[rev-vdW-DF2] the reaction RhF6* + H* → RhF5* + HF* on Rh(111) precovered with 9.9 H per nm², 1.01 nm² cell (remark: this method missed its lab check on clean surfaces' barriers; the barrier may be too low, as DFT didn't follow the whole path; DFT didn't follow the whole path): activation barrier from the separately adsorbed reactants = 0.83 eV
[optB88-vdW//rev-vdW-DF2] ZrCpCl3* + AlH₂* → ZrCpCl2* + AlH₂Cl* on Al-terminated D0_23-ZrAl₃(110) (remark: the same calculation in rev-vdW-DF2 missed its lab check; the barrier may be too low, as DFT didn't follow the whole path): activation barrier from the separately adsorbed reactants = 0.26 eV
[rev-vdW-DF2] step Ir(CH₂CHCH₂)₃* + O* → Ir(CH₂CHCH₂)₂(CH₂CCH₂)* + OH* on Ir(111) with a preadsorbed O coverage of 7.4 nm⁻², 1.61 nm² cell (remark: this method missed its lab check on clean surfaces' barriers; the barrier may be too low, as DFT didn't follow the whole path): activation barrier from the separately adsorbed reactants = 0.55 eV
[RPBE//rev-vdW-DF2] step RuF₅* + Al* → RuF₄* + AlF* on Ru(0001) with a preadsorbed Al coverage of 13.8 nm⁻², 1.02 nm² cell (remark: an adsorbed state may be short-lived; it may split as it lands; the surface itself rearranges; the barrier may be too high, as the path starts above the reactants' lowest state; further bonds break past the saddle): activation barrier from the separately adsorbed reactants = 1.49 eV
[rev-vdW-DF2] surface reaction Mo(acetylacetonate)* + H* → Mo* + acetylacetone* on Mo(111), Hacac: acetylacetone (enol), acac: acetylacetonate (remark: this method missed its lab check; the saddle is only one stage's, and another may be higher; DFT didn't follow the whole path): activation barrier from the separately adsorbed reactants = 2.19 eV